We ran DFT (r2SCAN) on Ta4NbB6 in #65 and found that its energy of formation is -0.86 eV per atom.

We ran r2SCAN+rVV10 on C14H38N8NiO12 in #2 and found that its energy of formation is -0.46 eV per atom.